Calculated properties

NbW3Te8 (Pmm2) was studied in rev-vdW-DF2, where its mass per unit volume equals 8.974 g/cc, its mean nearest-neighbor separation equals 2.743 Å, its lattice constant a equals 3.573 Å, its lattice constant b equals 13.95 Å, its cell length c equals 6.182 Å and its average Te-site bond length (3 nearest neighbors) equals 2.754 Å.

Within GGA-PBEsol, BiSbS<sub>3</sub> (Pnma, orthorhombic) is found to have a mass per unit volume of 5.937 g/cc, a mean nearest-neighbor separation of 2.596 Å, a lattice constant a of 11.13 Å, a lattice constant b of 3.906 Å, a cell length c of 10.99 Å and a mean distance between the S site and its first-shell neighbors of 2.686 Å.

Within GGA-PBEsol, VW<sub>2</sub>CN<sub>2</sub> (P3m1, trigonal) is found to have a mass per unit volume of 13.12 g/cc, a mean nearest-neighbor separation of 2.133 Å, a lattice constant a of 2.844 Å, a cell length c of 8.289 Å and an average V-site bond length (6 nearest neighbors) of 2.119 Å.

MgZn<sub>4</sub>S<sub>4</sub>Se (R3m, rhombohedral) was studied in GGA-PBEsol, where its mass per unit volume equals 3.994 g/cc, its mean nearest-neighbor separation equals 2.344 Å, its lattice constant a equals 3.865 Å, its cell length c equals 47.53 Å and its average Mg-site bond length (4 nearest neighbors) equals 2.414 Å.

Within GGA-PBE, ordered Si<sub>1.5</sub>Ge<sub>1.5</sub>P<sub>4</sub> (Pm, monoclinic) is found to have a mass per unit volume of 2.960 g/cc, a mean nearest-neighbor separation of 2.280 Å, a lattice constant a of 9.788 Å, a lattice constant b of 3.660 Å, a cell length c of 9.827 Å and a β angle of the conventional unit cell of 118.8 deg.

Li<sub>2</sub>NbSe<sub>2</sub> (P-4m2, tetragonal) was studied in GGA-PBEsol, where its mass per unit volume equals 4.291 g/cc, its mean nearest-neighbor separation equals 2.547 Å, its lattice constant a equals 4.093 Å, its cell length c equals 6.116 Å and its average Nb-site bond length (4 nearest neighbors) equals 2.543 Å.

NbMo2PtS8 (P-6m2) was studied in PBE+D3(BJ), where its mass per unit volume equals 5.690 g/cc, its mean nearest-neighbor separation equals 2.426 Å, its lattice constant a equals 3.233 Å, its cell length c equals 23.74 Å and its average Pt-site bond length (6 nearest neighbors) equals 2.418 Å.

Within GGA-PBEsol, CoFeB (Ima2, orthorhombic) is found to have a mass per unit volume of 8.136 g/cc, a mean nearest-neighbor separation of 2.104 Å, a lattice constant a of 4.147 Å, a lattice constant b of 4.976 Å, a cell length c of 4.968 Å and an average Fe-site bond length (15 nearest neighbors) of 2.447 Å.

CuPtSb (F-43m, cubic) was studied in GGA-PBE, where its mass per unit volume equals 10.86 g/cc, its mean nearest-neighbor separation equals 2.663 Å, its lattice constant a equals 6.151 Å and its average Cu-site bond length (4 nearest neighbors) equals 2.663 Å.

HfSiC<sub>2</sub> (P-4m2, tetragonal) was studied in GGA-PBE, where its mass per unit volume equals 7.236 g/cc, its mean nearest-neighbor separation equals 2.005 Å, its lattice constant a equals 3.312 Å, its cell length c equals 4.824 Å and its average Hf-site bond length (4 nearest neighbors) equals 2.149 Å.

Within GGA-PBEsol, Hf4GaAlC2 (P-6m2) is found to have a mass per unit volume of 10.77 g/cc, a mean nearest-neighbor separation of 2.423 Å, a lattice constant a of 3.247 Å, a cell length c of 14.10 Å and an average Hf-site bond length (3 nearest neighbors) of 2.246 Å.

Within GGA-PBEsol, BaSnSTe (Pmm2, orthorhombic) is found to have a mass per unit volume of 5.220 g/cc, a mean nearest-neighbor separation of 2.894 Å, a lattice constant a of 4.296 Å, a lattice constant b of 5.716 Å, a cell length c of 10.77 Å and an average Sn-site bond length (5 nearest neighbors) of 2.946 Å.